Simulation summary

bare Mo(110) surface, O atom (bonded to C and Si, and to Mo of the surface) of intact adsorbed SiMe3(OEt), surface coverage 0.89 nm⁻² / RPBE ΔSCF on r2SCAN+rVV10 geometries (remark: not checked against measurements) / core-level O 1s binding-energy shift (relative to O bonded to C and Si in gaseous SiMe3(OEt), after adding the adsorbate-free surface's work function) -0.01 eV
monoclinic gallium(III) oxide, F(O)-C(O) complex, global-minimum configuration found for each charge state / r2SCAN (remark: not checked against measurements) / relaxation volume (charge -1, Fermi level at the valence band top) 12.1 Å³ / relaxation volume (charge -1, Fermi level at the conduction band bottom) 4.9 Å³ / slope of the formation energy with tensile biaxial strain in the (001) plane (charge -1, Fermi level at the valence band top) -222 meV/% / slope of the formation energy with tensile strain under uniaxial stress along [100] (charge -1, Fermi level at the valence band top) -70 meV/%
the reaction Ni(dmap)2* → Ni(CH3N(CH2)CH2CH(CH3)O)(dmap)* + H* on Ni-terminated δ-Ni2Si(100) (axes b < a < c), dmap: 1-dimethylamino-2-propoxide / rev-vdW-DF2 (remark: this method puts whole depositions too far uphill) / reaction energy (each species adsorbed separately) -0.54 eV
Ga dangling bond back-bonded to three N atoms near the interface of SiO2 on the polar faces of GaN, 0.6 Å into the GaN from its (0001) gallium-face interface with SiO2 (interface 1) / HSE06 (remark: one site in one model; this method missed its lab check) / isotropic Ga-69 hyperfine coupling of the atom with the most spin (charge state 0) 3092.2 MHz
hydroxylated m-ZrO2(-111) with 4.5 bridging OH/nm², band of the antisymmetric C-H stretch of CH3 bonded to Si (6 modes per cell) at the reacting site after the step O-H* + SiMe3(NMe2) → O-SiMe3* + HNMe2, 1.3 nm² surface cell / PBEsol (remark: not checked against measurements; the product may have lower forms) / infrared intensity (per cell, field normal to the surface) 9.4 km/mol
amorphous Si3N4 film surface with NH2 and NH site densities of 4.3 and 4.3 nm⁻², respectively, reaction N-[C4H8O]* + Hf(OtBu)4 → N-Hf(OtBu)3* + [C4H8O]OtBu* (Hf(OtBu)4 = tetrakis(tert-butoxo)hafnium) at a full inhibitor layer of butanal (bound by butanal → C4H8O*; 0.9 per nm²), surface cell area 1.16 nm² / r2SCAN+rVV10 (remark: an unconfirmed saddle; one patch of a glass that a learned potential made; the slab has a lower form) / reacting C-O distance at the transition state 2.57 Å / reacting Hf-N distance at the transition state 2.24 Å / reacting C-N distance at the transition state 2.75 Å / reacting Hf-O distance at the transition state 2.09 Å
amorphous Al2O3 with 7.2 OH per nm², reaction MoCl5 → MoCl4* + Cl* at a full inhibitor layer of pivalic acid (bound by tBuCOOH + OH* → C5H9O2* + H2O; 3.6 per nm²), 1.11 nm² cell, gas at 10 Pa / transition-state theory on rev-vdW-DF2//r2SCAN+rVV10 (remark: not checked against measurements; from a constrained structure, not a true saddle; one patch of a glass that a learned potential made; the final products' energy is unknown; the slab has a lower form; with estimated vibrations) / log10 of the net rate per site in s⁻¹, ignoring competing reactions (250 °C) -35.8 / log10 of the net rate per site in s⁻¹, ignoring competing reactions (400 °C) -28.4 / log10 of the net rate per site in s⁻¹, ignoring competing reactions (550 °C) -23.6
AlY3C3 in Pmma, geometry optimized at the r²SCAN level, axis convention b < a < c / HSE06 (remark: without dispersion, so weakly bound layers or chains may lie too far apart) / product ρλ of resistivity and mean free path (constant mean free path, along a) 20.3 ×10⁻¹⁶ Ω m² / product ρλ of resistivity and mean free path (constant mean free path, along b) 20.9 ×10⁻¹⁶ Ω m² / product ρλ of resistivity and mean free path (constant mean free path, along c) 42.5 ×10⁻¹⁶ Ω m² / product ρλ of resistivity and mean free path (constant mean free path, from the conductivity's mean over directions) 24.9 ×10⁻¹⁶ Ω m²
polar orthorhombic (Pca21) HfO2 with Y on 3.12% of the cation sites and F on 1.56% of the anion sites, stress-free, one quasi-random Hf31YO63F cell, uniform polarization reversal through the tetragonal structure / r2SCAN+rVV10 / volume per cation site (at the transition state) 33.31 Å³ / computed band gap (at the transition state) 5.2 eV
dissociative electron ionisation of isolated NbO2(OH) (products: NbO2, OH⁺, 2 e⁻) / r2SCAN-D4//ωB97X-D3(BJ) (remark: not checked against measurements) / thermochemical threshold energy at 0 K 17.84 eV
amorphous phase of In-Ga-Zn-O with 1:1:2 cation stoichiometry, O atom (bonded to 1 Ga and 2 Zn at 1.80 to 1.95 Å), no defects, quench #4 / r2SCAN (remark: such values missed their lab check; a learned potential made the glass) / quadrupole coupling C_Q of ¹⁷O 5.01 MHz / field-gradient asymmetry η 0.30
the gas-phase reaction PH2(OiPr) → PH + iPrOH / ωB97M(2)//PBE0-D3(BJ) (remark: not checked against measurements; the products need a change of spin) / activation enthalpy at 298 K (one step) 262.0 kJ/mol
Y:ZrO2 in the antipolar Pbca phase, 6.25 cation% Y, with compensating V_O on 1.56% of O sites, +2% biaxial strain relative to the polar phase's (001) plane, lowest-energy orientation for this phase, one Zr30Y2O63 SQS cell / r2SCAN (remark: not checked against measurements) / energy relative to the polar Pca21 film -11.6 meV per formula unit
ion-pair production in the gas phase (e + HCNH → HCN⁺ + H⁻ + e), parent molecule: iminomethyl radical / B2GP-PLYP-D3(BJ)//ωB97X-D3(BJ) (remark: not checked against measurements) / thermochemical threshold energy at 0 K 13.72 eV
aqueous conversion of [RuO2(OH)(H2O)2]⁺ (trigonal bipyramidal, singlet) to [RuO(OH)3(H2O)2]⁺ (octahedral, singlet), water gained or lost referenced to the liquid / PBE0-D3(BJ)/SMD//B3LYP-D4 with no outer waters (remark: not checked against measurements; a closed shell was kept, though an open one is lower) / standard Gibbs energy change at 25 °C 22.8 kJ/mol
clean (001) surface of C54-type TiSi2, MoO2Cl2 adsorbed on a full inhibitor layer of acetic acid (bound by AcOH → C2H3O2* + H*; 3.2 per nm²), less one molecule per cell,, surface cell area 1.57 nm², p = 10 Pa / transition-state theory on rev-vdW-DF2//r2SCAN+rVV10 (remark: not checked against measurements; its electronic state is in doubt; the slab has a lower form; with estimated vibrations) / log10 of the equilibrium fractional coverage by the intact molecule, ignoring reactions (400 °C) 0.0
clean TiN(100) surface, reaction Ru(EtCp)(dmpd) → Ru(dmpd)* + EtCp* (Ru(EtCp)(dmpd) = (2,4-dimethylpentadienyl)(ethylcyclopentadienyl)ruthenium) at a full inhibitor layer of 3-hexyne (bound by hexyne → C6H9* + ½ H2; 2.8 per nm²), surface cell area 1.78 nm², p = 10 Pa / transition-state theory on r2SCAN+rVV10 (remark: not checked against measurements; a surface atom is drawn up, over an unknown barrier; from a constrained structure, not a true saddle; the final products' energy is unknown; with estimated vibrations) / log10 of the net rate per site in s⁻¹, ignoring competing reactions (150 °C) -50.9 / log10 of the net rate per site in s⁻¹, ignoring competing reactions (250 °C) -41.4 / log10 of the net rate per site in s⁻¹, ignoring competing reactions (350 °C) -34.9
SCl⁺ formation from gas-phase SCl2 (e⁻ + SCl2 → SCl⁺ + Cl + 2e⁻) / B2GP-PLYP-D3(BJ)//ωB97X-D3(BJ) (remark: not checked against measurements) / thermochemical threshold energy at 0 K 11.98 eV
one H2O molecule on free-standing graphene with a divacancy whose 4 rim atoms are replaced by O, at the saddle point for passage through the sheet / r2SCAN+rVV10 / harmonic wavenumber of the guest with the sheet held still (7th highest mode) 403 cm-1 / imaginary wavenumber along the path with the sheet held still 225 cm-1
α-quartz silicon dioxide, H(i)-Sn(Si) complex, charge 0, spin 1/2, about C1 symmetry, nucleus: O with 1 Si at 1.59 Å and 1 Sn at 1.94 Å, 1.94 Å from the atom with the most spin / HSE06 / net p spin on the atom (in its PAW sphere) 0.088 electrons
gas-phase dissociation SbCl2(NHMe)⁺ → SbCl(NHMe) + Cl⁺ / ωB97M-V//ωB97X-D3(BJ) (remark: not checked against measurements; the ion is at best metastable) / dissociation energy at 0 K 7.83 eV
CH3O adlayer on Si-terminated TaSi2(10-12), supercell area of 1.53 nm² / rev-vdW-DF2 (remark: not checked against measurements; the surface itself rearranges; lies above a mixture of thinner and denser layers in rev-vdW-DF2) / mean formation energy per adsorbate (7.9 per nm², against CH4(g), H2O(g) and H2(g)) 0.18 eV
the gas-phase dissociation Ca(OH)2⁺ → Ca(OH)⁺ + OH / ωB97M-V//ωB97X-D3(BJ) (remark: not checked against measurements) / dissociation energy at 0 K 1.16 eV
am-InGaZnO4, O atom (of a hydroxyl; neighbours Ga at 2.15 Å (which has 3 O), In at 2.30 Å (5 O), In at 2.40 Å (6 O); H at 0.973 Å; 0.97 Å from the defect) at interstitial H (charge -1; as a hydroxyl; nearest metals In at 2.5 Å, Ga at 2.6 Å, Ga at 2.7 Å, In at 2.8 Å and Ga at 2.9 Å) / r2SCAN (remark: not checked against measurements; a learned potential made the glass; metals trap two of the electrons, and in HSE06 such forms are almost never as stable as charge +1; without the cell's charged background, about 0.2 eV higher per unit of positive charge; with the core hole its sign may differ) / initial-state O 1s binding-energy shift (relative to its element's mean in the defect-free film) 1.20 eV / initial-state O 1s binding-energy shift (relative to the same atom without the defect) 1.30 eV